Simulation summary

InGaZnO4 (amorphous, quench rate = 3 K/ps), In atom (bonded to 5 O; to 6 O without the defect; 3.65 Å from the defect) at an O vacancy with one H 2.2 Å away (charge -1; as H on metal; the missing O was bonded to 1 In, 1 Ga and 2 Zn; the metals nearest to the vacant site are Ga at 1.7 Å, Zn at 1.8 Å, Zn at 2.3 Å, In at 2.4 Å and Zn at 2.9 Å) by HSE06 on r²SCAN geometries (remark: such values missed their lab check, which had only other elements; a learned potential made the glass; metals trap two of the electrons, and in HSE06 such forms are almost never as stable as charge +1) -> ¹¹⁵In quadrupolar coupling constant C_Q -285 MHz
In-Ga-Zn oxide (amorphous, 4:1:1 metal atomic ratio), In atom (bonded to 6 O at 2.11 to 2.63 Å), defect-free, quenched sample 5 by r²SCAN with semicore states (remark: such values missed their lab check, which had only other elements; a learned potential made the glass) -> ¹¹⁵In quadrupolar coupling constant C_Q 222 MHz
amorphous In-Zn-O with In:Zn = 2:1, In atom (bonded to 5 O; 2.95 Å from the defect) at interstitial H (charge -1; as H on metal; nearest metals In at 2.0 Å, In at 2.1 Å, In at 2.8 Å, In at 3.0 Å and Zn at 3.0 Å) by r2SCAN meta-GGA (remark: such values missed their lab check, which had only other elements; a learned potential made the glass; usually not the lowest form at this charge; includes a lasting rearrangement of the glass) -> ¹¹⁵In quadrupolar coupling constant C_Q -147 MHz, electric field gradient asymmetry parameter 0.70
In-Ga-Zn oxide (amorphous, 2:1:2 metal atomic ratio), In atom (with a share of the trapped electrons; neighbours O at 2.08, 2.10 and 2.12 Å; nearest metal Zn at 2.56 Å; 5.11 Å from the defect) at interstitial H (charge -1; as a hydroxyl; nearest metals Zn at 2.6 Å, Zn at 2.7 Å, In at 2.7 Å, Ga at 3.0 Å and Zn at 3.2 Å) by r2SCAN meta-GGA (remark: such values missed their lab check, which had only other elements; a learned potential made the glass; it may ionize in a larger cell; metals trap two of the electrons, and in HSE06 such forms are almost never as stable as charge +1; includes a lasting rearrangement of the glass) -> ¹¹⁵In quadrupolar coupling constant C_Q -260 MHz, electric field gradient asymmetry parameter 0.17
amorphous In-Ga-O with In:Ga = 1:1, In atom (bonded to 4 O and 2 H; to 5 O without the defect; 1.94 Å from the defect) at an O vacancy holding two H (charge 0; as two H on metals; the missing O was bonded to 3 In and 1 Ga; nearest metals In at 1.9 Å, In at 2.1 Å, Ga at 2.4 Å, In at 2.5 Å and In at 3.9 Å) by LAK on r²SCAN geometries (remark: such values missed their lab check, which had only other elements; a learned potential made the glass) -> ¹¹⁵In quadrupolar coupling constant C_Q -237 MHz
amorphous In-Ga-O with In:Ga = 1:2, In atom (bonded to 5 O; to 6 O without the defect; 3.42 Å from the defect) at interstitial H (charge +1; as a hydroxyl; nearest metals Ga at 2.3 Å, Ga at 2.4 Å, In at 2.8 Å, Ga at 3.0 Å and Ga at 3.0 Å) by LAK on r²SCAN geometries (remark: such values missed their lab check, which had only other elements; a learned potential made the glass) -> ¹¹⁵In quadrupolar coupling constant C_Q -236 MHz
amorphous In-Zn-O with In:Zn = 1:5, In atom (bonded to 4 O; to 5 O without the defect; 2.40 Å from the defect) at an O vacancy holding one H (charge +1; as H on metal; the missing O was bonded to 2 In and 2 Zn; nearest metals Zn at 1.9 Å, In at 2.2 Å, In at 2.4 Å, Zn at 2.7 Å and Zn at 3.6 Å) by LAK on r²SCAN geometries (remark: such values missed their lab check, which had only other elements; a learned potential made the glass) -> ¹¹⁵In quadrupolar coupling constant C_Q -249 MHz
amorphous In-Zn-O with In:Zn = 1:1, In atom (bonded to 5 O at 2.06 to 2.24 Å), defect-free, quenched sample 7 by r²SCAN with semicore states (remark: such values missed their lab check, which had only other elements; a learned potential made the glass) -> ¹¹⁵In quadrupolar coupling constant C_Q 264 MHz
In-Ga-Zn oxide (amorphous, 2:1:3 metal atomic ratio), In atom (bonded to 6 O at 2.03 to 2.37 Å), defect-free, quenched sample 4 by r²SCAN with semicore states (remark: such values missed their lab check, which had only other elements; a learned potential made the glass; the sign means little, as η is near 1) -> ¹¹⁵In quadrupolar coupling constant C_Q -349 MHz
In-Ga-Zn oxide (amorphous, 5:1:6 metal atomic ratio), In atom (bonded to 5 O; 2.83 Å from the defect) at an O vacancy (charge +2; the missing O was bonded to 3 In and 1 Ga; nearest metals In at 2.4 Å, In at 2.5 Å, Ga at 2.6 Å, In at 2.8 Å and Zn at 3.4 Å) by r2SCAN meta-GGA (remark: such values missed their lab check, which had only other elements; a learned potential made the glass) -> ¹¹⁵In quadrupolar coupling constant C_Q 257 MHz, electric field gradient asymmetry parameter 0.17
amorphous In-Zn oxide (In:Zn = 1:2), In atom (bonded to 5 O; to 6 O without the defect; 2.43 Å from the defect) at an O vacancy (charge +2; the missing O was bonded to 2 In and 2 Zn; nearest metals Zn at 2.1 Å, Zn at 2.3 Å, In at 2.4 Å, In at 2.4 Å and Zn at 2.8 Å) by r2SCAN meta-GGA (remark: such values missed their lab check, which had only other elements; a learned potential made the glass; includes a lasting rearrangement of the glass) -> ¹¹⁵In quadrupolar coupling constant C_Q 184 MHz, electric field gradient asymmetry parameter 0.60
amorphous In-Zn-O with In:Zn = 5:1, In atom (bonded to 6 O; 3.18 Å from the defect) at an O vacancy (charge +2; the missing O was bonded to 3 In; nearest metals In at 2.3 Å, In at 2.5 Å, In at 2.8 Å, In at 3.2 Å and In at 3.2 Å) by r2SCAN meta-GGA (remark: such values missed their lab check, which had only other elements; a learned potential made the glass) -> ¹¹⁵In quadrupolar coupling constant C_Q -165 MHz, electric field gradient asymmetry parameter 0.89